Calculated properties

1. tetragonal HfWO4 (space group I4_1md): PET-OMat-S (machine-learned potential) lowest zone-center optical phonon frequency (negative if imaginary) -146.4 1/cm
2. monoclinic YBiO4 (space group C2/c): MACE-MPA-0+D3(BJ) (machine-learned potential) lowest zone-center optical phonon frequency (negative if imaginary) 92.60 1/cm
3. tetragonal Mn2GeSe4 (space group I-42m): SevenNet-0 (machine-learned potential) (remark: not the ground state) lowest zone-center optical phonon frequency (negative if imaginary) 58.41 1/cm
4. monoclinic Co3In2O8 (space group C2/m): PBEsol lowest zone-center optical phonon frequency (negative if imaginary) 146.9 1/cm
5. orthorhombic Ti2GaSi3 (space group Amm2): PET-OMAD-S (machine-learned potential) lowest zone-center optical phonon frequency (negative if imaginary) 139.2 1/cm
6. tetragonal Ti4Co5Ag (space group P4/mmm): PBEsol lowest zone-center optical phonon frequency (negative if imaginary) 65.22 1/cm
7. tetragonal Pb4SnTe5 (space group I4/mmm): PBEsol lowest zone-center optical phonon frequency (negative if imaginary) 14.76 1/cm
8. tetragonal LaRhSiN (space group P4/nmm): SevenNet-l3i5 (machine-learned potential) lowest zone-center optical phonon frequency (negative if imaginary) 31.01 1/cm
9. Cd3HgZnS5 (space group R3m): Stillinger-Weber (force field) lowest zone-center optical phonon frequency (negative if imaginary) 46.42 1/cm
10. rhombohedral Mg4AuZn3 (space group R-3m): PET-MAD-S 1.6 (machine-learned potential) lowest zone-center optical phonon frequency (negative if imaginary) 53.10 1/cm
11. trigonal Mg2SeI2 (space group P-3m1): rVV10 lowest zone-center optical phonon frequency (negative if imaginary) 45.03 1/cm
12. tetragonal CdSn4Te5 (space group I4): PBEsol lowest zone-center optical phonon frequency (negative if imaginary) 17.49 1/cm